DFT results

Crystal & Space group & System & Theory & Result \\
\hline
V2NiPd5 & I4/mmm & - & SevenNet-l3i5 (machine-learned potential) & lowest optical-branch frequency at the BZ center (negative for an imaginary mode) -64.06 cm^-1 \\
indium monophosphide (InP) & P42/mnm & - & BLYP & lowest optical-branch frequency at the BZ center (negative for an imaginary mode) 28.10 cm^-1 \\
AlBP2 & R3m & pressurized to 2 GPa & PET-OMat-S+D3(BJ) (machine-learned potential) & lowest optical-branch frequency at the BZ center (negative for an imaginary mode) 141.9 cm^-1; lattice thermal conductivity at 300 K, averaged over x, y and z 74.67 W m⁻¹ K⁻¹; basal-plane (⊥ c) lattice thermal conductivity at T = 300 K 73.87 W m⁻¹ K⁻¹; c-axis lattice thermal conductivity at 300 K 76.28 W m⁻¹ K⁻¹; κl,avg (300 K, no isotope scattering) 75.58 W m⁻¹ K⁻¹ \\
CoSi2 & I4/mcm & at 1.5 GPa & PET-OMAD-S (machine-learned potential) & lowest optical-branch frequency at the BZ center (negative for an imaginary mode) 177.1 cm^-1 \\
Sc2ZnIn & P4/mmm & - & PBEsol & lowest optical-branch frequency at the BZ center (negative for an imaginary mode) 114.5 cm^-1 \\
PtAl & Pmmn & - & PBEsol & lowest optical-branch frequency at the BZ center (negative for an imaginary mode) 44.10 cm^-1 \\
TaNb2 & Cmcm & - & HSE06 & lowest optical-branch frequency at the BZ center (negative for an imaginary mode) 90.01 cm^-1 \\
Hg3Zn2S4Te & R3m & on the lattice of Cd3Zn2S4Te & PBEsol & lowest optical-branch frequency at the BZ center (negative for an imaginary mode) 19.60 cm^-1 \\
RbSbTe2 & R3m & - & PET-MAD-S 1.6 (machine-learned potential) & lowest optical-branch frequency at the BZ center (negative for an imaginary mode) 42.76 cm^-1 \\
ordered InAs0.4Sb0.6 & Imm2 & -3% isotropic strain within the (001) plane & PET-OMat-S (machine-learned potential) & lowest optical-branch frequency at the BZ center (negative for an imaginary mode) 30.78 cm^-1 \\
BaMgNF & P4/nmm & - & r2SCAN & lowest optical-branch frequency at the BZ center (negative for an imaginary mode) 44.68 cm^-1; relative permittivity εr (electronic contribution, averaged over directions) 4.249; polarization-averaged long-wavelength refractive index 2.061; birefringence Δn (ne − no) -0.064 \\
rock-salt ScSe & Fm-3m & +1% biaxial strain in the (001) plane & LDA & lowest optical-branch frequency at the BZ center (negative for an imaginary mode) 240.1 cm^-1 \\